DFT results

compound	functional	remark	result
one K atom on free-standing monolayer 1H-WSe2 with two neighbouring Se vacancies in the upper face	RPBE on r2SCAN+rVV10 geometries	not checked against measurements	energy barrier for penetration through the sheet from above, measured from the landing site 8.18 eV; out-of-plane diffusion barrier across the sheet from the bottom side, from the landing site 7.73 eV
one Fe adatom on free-standing monolayer 1T-PtSe2 with one Pt vacancy	RPBE on r2SCAN+rVV10 geometries	not checked against measurements; may not be converged; the atom pulls one of the sheet's from its place; leaving the opening costs more	energy barrier for penetration through the sheet from above, measured from the landing site 3.88 eV; out-of-plane diffusion barrier across the sheet from the bottom side, from the landing site 0.58 eV
one Nb atom on free-standing pristine monolayer 1H-MoSe2	HSE06+rVV10 on r2SCAN+rVV10 geometries	not checked against measurements; a trap on the path costs more to leave; assumes that the spin changes freely	through-plane migration barrier across the sheet from the landing site 0.72 eV
one Br atom on free-standing graphene with a single C vacancy	r2SCAN+rVV10	r2SCAN+rVV10 missed the one such barrier measured; the atom probably desorbs more easily than it passes	through-sheet diffusion barrier measured from the landing position 5.43 eV
single Zn adatom on a free-standing pristine 1H-MoS2 monolayer	rev-vdW-DF2 on r2SCAN+rVV10 geometries	not checked against measurements	through-plane migration barrier across the sheet from the landing site 5.67 eV
isolated Nb atom on suspended pristine graphene	RPBE on r2SCAN+rVV10 geometries	not checked against measurements; assumes that the spin changes freely	through-plane migration barrier across the sheet from the landing site 6.16 eV
single Y atom on freestanding 1H-phase MoS2 monolayer with both S atoms removed from each of two neighbouring columns	rev-vdW-DF2 on r2SCAN+rVV10 geometries	not checked against measurements; leaving the opening costs more	through-plane migration barrier across the sheet from the landing site 3.11 eV
one Ta atom on free-standing monolayer 1H-MoSe2 with one Se vacancy in the upper face	RPBE on r2SCAN+rVV10 geometries	not checked against measurements; the path crosses beside the opening; from below, a trap on the path costs more to leave; assumes that the spin changes freely	energy barrier for penetration through the sheet from above, measured from the landing site 4.09 eV; out-of-plane diffusion barrier across the sheet from the bottom side, from the landing site 0.02 eV
one Nb atom on free-standing pristine monolayer 1T-PtSe2	r2SCAN+rVV10	not checked against measurements; may not be converged	through-plane migration barrier across the sheet from the landing site 1.13 eV
one Pd atom on free-standing pristine monolayer 1H-MoTe2	r2SCAN+rVV10	not checked against measurements	through-plane migration barrier across the sheet from the landing site 1.03 eV
Ru adatom on freestanding h-BN monolayer with one B vacancy and 3 O substituents on its rim	r2SCAN+rVV10	not checked against measurements; assumes that the spin changes freely	through-plane migration barrier across the sheet from the landing site 2.34 eV
one Ag atom on a free-standing 1H-WSe2 sheet with a WSe3 vacancy complex cut from the top side, three Se neighbours of the missing W being absent	r2SCAN+rVV10	not checked against measurements; leaving the opening costs more	energy barrier for penetration through the sheet from above, measured from the landing site 0.24 eV; out-of-plane diffusion barrier across the sheet from the bottom side, from the landing site 0.15 eV